Simulation summary

1. MgRhGa2 (space group Cmcm, #63): r²SCAN Re(ε) at 633 nm 2.5, imaginary part of the dielectric constant at a wavelength of 633 nm 16
2. Zr2RuCu (space group P4/mmm, #123): r²SCAN Re(ε) at 633 nm -0.40, imaginary part of the dielectric constant at a wavelength of 633 nm 22
3. La3RuAl3Ge2 (space group P-62m, #189): r²SCAN Re(ε) at 633 nm 14, imaginary part of the dielectric constant at a wavelength of 633 nm 20
4. La2NiPdCu (space group P2_1/m, #11): r²SCAN Re(ε) at 633 nm -0.13, imaginary part of the dielectric constant at a wavelength of 633 nm 18
5. CaPd2Ga3 (space group P6/mmm, #191): r²SCAN Re(ε) at 633 nm -8.2, imaginary part of the dielectric constant at a wavelength of 633 nm 9.4
6. LaCuAs2 (space group I4/mmm, #139): r²SCAN Re(ε) at 633 nm 5.9, imaginary part of the dielectric constant at a wavelength of 633 nm 11
7. MoPt6Zn (space group P4/mmm, #123): r²SCAN Re(ε) at 633 nm -0.99, imaginary part of the dielectric constant at a wavelength of 633 nm 48
8. BaCuAl2 (space group Cmcm, #63): r²SCAN Re(ε) at 633 nm 1.7, imaginary part of the dielectric constant at a wavelength of 633 nm 17
9. La3Ga11 (space group Immm, #71): r²SCAN Re(ε) at 633 nm -8.3, imaginary part of the dielectric constant at a wavelength of 633 nm 29
10. Ru2RhGa3 (space group P4/mmm): r²SCAN Re(ε) at 633 nm 2.4, imaginary part of the dielectric constant at a wavelength of 633 nm 9.6
11. MgPt7 (space group Fm-3m, #225): r²SCAN Re(ε) at 633 nm -21, imaginary part of the dielectric constant at a wavelength of 633 nm 16
12. TaNbNiPt (space group P4mm, #99): r²SCAN Re(ε) at 633 nm 7.2, imaginary part of the dielectric constant at a wavelength of 633 nm 27